Within r2SCAN+U, Sr₂Mn(BO₃)₂ in #166 is found to have a B–O nearest-neighbor distance of 1.38 Å, a Mn–O nearest-neighbor distance of 2.16 Å and a Sr–O nearest-neighbor distance of 2.67 Å.

C₁₆H₁₃BrO₂ in #9 was studied in r2SCAN+rVV10, where its C–H nearest-neighbor distance equals 1.08 Å, its C–O nearest-neighbor distance equals 1.36 Å, its nearest-neighbour spacing d(C–C) equals 1.37 Å and its C–Br nearest-neighbor distance equals 1.91 Å.

Within r2SCAN+rVV10, BSeF in #160 is found to have a B–F nearest-neighbor distance of 1.34 Å and a B–Se nearest-neighbor distance of 2.10 Å.

V₃Ni₆Al in #11 was studied in DFT-r2SCAN, where its nearest-neighbour spacing d(Ni–Ni) equals 2.43 Å, its Ni–Al nearest-neighbor distance equals 2.44 Å, its V–Ni nearest-neighbor distance equals 2.44 Å and its nearest-neighbour spacing d(V–V) equals 2.48 Å.